DFT results

cristobalite-type germanium(IV) oxide in #92, Cd substituting for Ge, x_Cd = 12.5% by PBEsol+D3(BJ) => net spin moment of the cell 2 μB, largest spin moment on one atom 0.260 μB
Ta$_3$Ti$_3$In$_2$ in #107 by DFT (LDA) => density of states within about 0.4 eV of the Fermi level 1.039 states/eV per atom